a-Zn0.67Ga0.25In0.08O1.165 | r²SCAN+rVV10 (remark: a learned potential made the glass) | Cahill-Pohl minimum thermal conductivity at 300 K 0.93 W/(m K) | Cahill-Pohl minimum thermal conductivity at high temperature 1.0 W/(m K) | longitudinal speed of sound 5.01 km/s | transverse speed of sound 2.47 km/s
a-La0.55Si0.36Ba0.09O1.635 | DFT-r2SCAN (remark: a learned potential made the glass) | static dielectric constant 17.260